Hf₃K₂Se₆ (131) in C2/m, no. 12 | DFT-r2SCAN | surface formation energy 0.3 J/m^2